Computed values

[PET-OMat-S (machine-learned potential)] MgHgZn₂Te₄ (space group No. 115), -2.25% [100] uniaxial strain, lateral dimensions fixed (remark: without LO-TO splitting): highest zone-center phonon = 280 cm-1
[DFT-LDA] Ge₃Sn (space group No. 156) (remark: without LO-TO splitting): highest zone-center phonon = 272 cm-1
[SevenNet-l3i5+D3(BJ) (machine-learned potential)] CdLaScO₄ (space group No. 107) (remark: without LO-TO splitting): highest zone-center phonon = 657 cm-1
[DFT (PBE)] InAlO3 (space group P63/mmc) (remark: without LO-TO splitting): highest zone-center phonon = 738 cm-1